DFT results

r2SCAN+rVV10 gives N2TeTh2 (space group I4/mmm) a rigidity modulus of 45 GPa and a modulus of elasticity of 115 GPa.
r2SCAN+rVV10 predicts that CuEuGa2 (space group Cmcm) has a rigidity modulus of 32 GPa and a modulus of elasticity of 83 GPa.
r²SCAN gives Ti2Ga3 (space group P4/m) a rigidity modulus of 80 GPa and a modulus of elasticity of 196 GPa.
r²SCAN predicts that Bi2CoFeO6 (space group R3) has a rigidity modulus of 61 GPa and a modulus of elasticity of 158 GPa.
r²SCAN predicts that ScPd2Si (space group Pnma) has a rigidity modulus of 57 GPa and a modulus of elasticity of 152 GPa.
r²SCAN gives Mg2RhZn3 (space group R-3m) a rigidity modulus of 55 GPa and a modulus of elasticity of 140 GPa.
r²SCAN predicts that B4YZr (space group Pmmm) has a rigidity modulus of 194 GPa and a modulus of elasticity of 440 GPa.
r²SCAN gives S2Sc4Tl (space group Cmcm) a rigidity modulus of 47 GPa and a modulus of elasticity of 120 GPa.
r2SCAN+U predicts that trirutile Cr2O6Te has a rigidity modulus of 117 GPa and a modulus of elasticity of 299 GPa.
r²SCAN gives CrGe2 (space group P6222) (non-spin-polarized) a rigidity modulus of 112 GPa and a modulus of elasticity of 272 GPa.
r²SCAN predicts that Ca5Nb4O15 (space group P-3c1) has a rigidity modulus of 68 GPa and a modulus of elasticity of 177 GPa.
DFT-LDA predicts that GaPd (space group P213) has a rigidity modulus of 63 GPa and a modulus of elasticity of 168 GPa.
r2SCAN+rVV10 predicts that Hf5Zn3 (space group P4/mmm) has a rigidity modulus of 60 GPa and a modulus of elasticity of 156 GPa.
r2SCAN+U gives CaV5O7 (space group P21) a rigidity modulus of 88 GPa and a modulus of elasticity of 227 GPa.
r2SCAN+rVV10 predicts that Tm4GeSe3 (space group I4/mmm) has a rigidity modulus of 57 GPa and a modulus of elasticity of 140 GPa.
r2SCAN+rVV10 gives Ag2H3C6O4SCl (space group P21/c) a rigidity modulus of 6 GPa and a modulus of elasticity of 18 GPa.